Computed values

In the lab, TiO2 (anatase, I41/amd) shows a smallest direct gap of 3.5 eV. According to LAK, titania(B) has a calculated min. direct gap of 3.580 eV.